Within PBE0-D3(BJ)//ωB97X-D3(BJ), the gas-phase formation of ZrH3Cl and BH2Cl from ZrH2Cl2 and BH3 via ligand exchange (remark: not checked against measurements) is found to have an enthalpy change of the reaction at 298 K of 117.1 kJ mol⁻¹.
the gas-phase ligand exchange SnCl2 + SiH3N(CH3)2 → Sn(N(CH3)2)Cl + SiH3Cl was studied in PBE0-D3(BJ)//ωB97X-D3(BJ) (remark: not checked against measurements), where its enthalpy change of the reaction at 298 K equals 30.8 kJ mol⁻¹.